Task: estimate the transition-state theory with Eckart tunneling on r²SCAN-D4//ωB97X-D3(BJ) result for the gas-phase protolysis Ti(N(CH3)2)3Cp + N2H4 → Ti(N(CH3)2)3(NH2NH) + CpH (remark: the same calculation in ωB97M-V missed its lab check on rates; part of the path wasn't followed, so the barrier may be higher).
Answer: common logarithm of the high-pressure limiting rate coefficient in cm³ molecule⁻¹ s⁻¹ at 100 °C -22.2, common logarithm of the high-pressure limiting rate coefficient in cm³ molecule⁻¹ s⁻¹ at 200 °C -20.7, common logarithm of the high-pressure limiting rate coefficient in cm³ molecule⁻¹ s⁻¹ at 300 °C -19.6 and common logarithm of the high-pressure limiting rate coefficient in cm³ molecule⁻¹ s⁻¹ at 400 °C -18.9

Task: estimate the transition-state theory with Eckart tunneling on ωB97M-V//ωB97X-D3(BJ) result for the gas-phase abstraction by OH from the copper aminoalkoxide Cu(dmap)2, yielding Cu(CH<sub>3</sub>N(CH<sub>2</sub>)CH<sub>2</sub>CH(CH<sub>3</sub>)O)(dmap) and H<sub>2</sub>O (dmap: 1-dimethylamino-2-propoxide) (remark: not checked against measurements; spin-contaminated; overstated, as the saddle lies below the reactants).
Answer: common logarithm of the high-pressure limiting rate coefficient in cm³ molecule⁻¹ s⁻¹ at 100 °C -12.4, common logarithm of the high-pressure limiting rate coefficient in cm³ molecule⁻¹ s⁻¹ at 200 °C -12.7, common logarithm of the high-pressure limiting rate coefficient in cm³ molecule⁻¹ s⁻¹ at 300 °C -12.9 and common logarithm of the high-pressure limiting rate coefficient in cm³ molecule⁻¹ s⁻¹ at 400 °C -13.1

Q: What does transition-state theory with Eckart tunneling on r²SCAN-D4//ωB97X-D3(BJ) give for the gas-phase reaction MoH2Cp2 + TiCl<sub>4</sub> → MoHCp2Cl + TiHCl<sub>3</sub> (remark: not checked against measurements)?
A: The common logarithm of the high-pressure limiting rate coefficient in cm³ molecule⁻¹ s⁻¹ at 100 °C is -27.7, the common logarithm of the high-pressure limiting rate coefficient in cm³ molecule⁻¹ s⁻¹ at 200 °C is -25.1, the common logarithm of the high-pressure limiting rate coefficient in cm³ molecule⁻¹ s⁻¹ at 300 °C is -23.4 and the common logarithm of the high-pressure limiting rate coefficient in cm³ molecule⁻¹ s⁻¹ at 400 °C is -22.2.

Q: What does transition-state theory with Eckart tunneling on PBE0-D3(BJ)//ωB97X-D3(BJ) give for the gas-phase protolysis Pt(CH3)(cod)Cl + HCl → Pt(cod)Cl2 + CH4 (cod: 1,5-cyclooctadiene) (remark: the same calculation in ωB97M-V missed its lab check on rates)?
A: The common logarithm of the high-pressure limiting rate coefficient in cm³ molecule⁻¹ s⁻¹ at 100 °C is -23.9, the common logarithm of the high-pressure limiting rate coefficient in cm³ molecule⁻¹ s⁻¹ at 200 °C is -21.8, the common logarithm of the high-pressure limiting rate coefficient in cm³ molecule⁻¹ s⁻¹ at 300 °C is -20.4 and the common logarithm of the high-pressure limiting rate coefficient in cm³ molecule⁻¹ s⁻¹ at 400 °C is -19.4.